Computed values

monoclinic Na2MgTiTe4 in #10
functional: PET-OMAD-S (machine-learned potential)
ΔH_f: -0.79 eV/atom

orthorhombic BaHg2 in #74
functional: r2SCAN
remark: without LO-TO splitting
highest phonon wavenumber at q = 0 (without LO–TO splitting): 101 1/cm

rhombohedral InGa3Te2Se2 in #160, -1% biaxial strain in the (0001) plane
functional: r²SCAN+D3(BJ)
out-of-plane strain normal to (0001): 0.655 %

KRbNaBiF6 in F-43m
functional: HSE06
calculated E_g (direct): 6.367 eV